## marcasite FeS2 (space group Pnnm)
DFT (LDA) results
mean electron effective mass: 1.42 m_e

## MgSe2Zn (space group R3m, no. 160)
DFT (PBEsol) results
mean electron effective mass: 0.12 m_e

## HgSSe2Zn2 (space group I-4m2, no. 119)
PBE+D4 results
mean electron effective mass: 0.05 m_e

## Be2CaN2 (space group I4/mcm, no. 140)
DFT (PBEsol) results
mean electron effective mass: 0.50 m_e

## wurtzite BN, -0.8% biaxial strain in the (11-20) plane
DFT (PBE) results
mean electron effective mass: 0.40 m_e

## cubic antiperovskite AuK3O
GLLB-SC results
mean electron effective mass: 0.53 m_e

## antifluorite Na2O
PW91 results
mean electron effective mass: 0.33 m_e

## HfPtSi (space group F-43m, no. 216), +2.4% biaxial strain in the (001) plane, other dimensions held
GLLB-SC results
remark: doubtful
mean electron effective mass: 0.94 m_e